Formula & Symmetry & Case & Theory & Remark & Result \\
\hline
R8 Ge & R-3, No. 148 & (0001) biaxial strain, ε = +1% & PBE & - & average DOS within approximately ±0.2 eV of the Fermi level 0.144 states/eV per atom; strain energy 1.826 meV/atom; half-trace of the in-plane stress tensor (compression negative) 1.269 GPa \\
ordered Zn0.5Cd0.5O & P4/mmm, No. 123 & - & PBEsol & doubtful & average DOS within approximately ±0.2 eV of the Fermi level 0.044 states/eV per atom \\
ordered Nb0.5Ta0.5N & P-3m1, No. 164 & - & LDA & - & average DOS within approximately ±0.2 eV of the Fermi level 0.260 states/eV per atom; mean carrier speed at the Fermi energy 4.743 10⁵ m/s \\
ReMoSe4 & P-6m2, No. 187 & at 3 GPa & r²SCAN+rVV10 & - & average DOS within approximately ±0.2 eV of the Fermi level 0.567 states/eV per atom \\